Q: What does vdW-DF2 give for Al2NP [P3m1]?
A: The formation energy per atom is -0.9 eV/atom.

Q: What does GGA-PBEsol give for Pb$_{2}$HfZrO$_{6}$ [P1]?
A: The minimum optical phonon frequency ω$_{min}$ at the Γ point (imaginary modes negative) is 24.50 cm-1.

As measured, GaSb (F-43m) has a formation enthalpy of -41.7 kJ/mol (ZnS type, 298 K).
Q: What does GGA-PBEsol give for zinc-blende GaSb [F-43m]?
A: The formation energy per atom is -0.1 eV/atom.

Q: What does BLYP give for MgAg$_{2}$SiSSe$_{3}$ [Cm]?
A: The formation energy per atom is -0.6 eV/atom.

Task: estimate the LDA result for AlBN$_{2}$ [Pm] (-1.5% biaxial strain in the (100) plane).
Answer: strain energy E$_{s}$ 4.477 meV per atom and mean in-plane normal stress in the tension-positive convention -5.133 GPa

Q: What does HSE give for η-Ti$_{3}$N$_{2}$ (at 4.5 GPa)?
A: The minimum optical phonon frequency ω$_{min}$ at the Γ point (imaginary modes negative) is 170.2 cm-1.

Q: What does AM05 give for SnSi$_{2}$ [I4$_{1}$/amd] (+1.6% biaxial strain in the (110) plane, other dimensions held)?
A: The strain energy E$_{s}$ is 5.976 meV per atom and the mean in-plane normal stress in the tension-positive convention is 2.389 GPa.

Experimentally, CuGaS2 (I-42d) has a bulk modulus of 94 GPa (chalcopyrite).
Q: What does PET-OMAD-S (machine-learned potential) give for chalcopyrite CuGaS$_{2}$ [I-42d]?
A: The bulk elastic modulus is 83 GPa.

Task: estimate the r²SCAN result for TaZr$_{2}$TiN$_{4}$ [Pmm2] (on the lattice of HfZr2TiN4).
Answer: e-ph coupling constant 0.594 and electron mean free path at 300 K 4.588 nm

Task: estimate the HSE12 result for Ca2MnTeO6 [Fm-3m] (remark: not the ground state).
Answer: largest on-site spin moment 4.353 μB

Task: estimate the r²SCAN result for TiMoCN [P-6].
Answer: density ρ 6.510 g cm⁻³, mean NN distance 2.042 Å, lattice constant a 5.148 Å, unit-cell parameter c 5.662 Å and mean first-shell distance ⟨R⟩ for the Ti site 2.123 Å

Task: estimate the r2SCAN+rVV10 result for BaNi$_{2}$Pb$_{2}$O$_{7}$ [I4/mmm] (remark: not the ground state).
Answer: V/N 13 Å³ per atom

Q: What does r²SCAN give for Zr$_{3}$VIn$_{2}$C$_{2}$ [P3m1]?
A: The 300 K lattice-scattering resistivity in the basal plane is 22.04 μΩ-cm, the ρ$_{ph}$(300 K) along c is 81.00 μΩ-cm, the e-ph coupling constant is 0.236 and the electron mean free path at 300 K is 12.00 nm.

Q: What does GGA-PBEsol give for InB$_{4}$N$_{5}$ [Imm2]?
A: The minimum optical phonon frequency ω$_{min}$ at the Γ point (imaginary modes negative) is 158.6 cm-1, the one-third of the trace of the high-frequency dielectric tensor is 5.674, the lattice thermal conductivity (κ$_{xx}$ + κ$_{yy}$ + κ$_{zz}$)/3 at 300 K is 73.59 W/mK, the lattice thermal conductivity (κ$_{xx}$ + κ$_{yy}$ + κ$_{zz}$)/3 at 300 K with one isotope per element is 78.74 W/mK and the static refractive index n(0) averaged over directions is 2.382.

Task: estimate the r2SCAN+SOC result for Ti4CP2N [P-3m1].
Answer: formation energy per atom -1.4 eV/atom

Task: estimate the HSE result for SrAuSb [P-6m2].
Answer: elastic Debye temperature θ$_{D}$ 201.0 K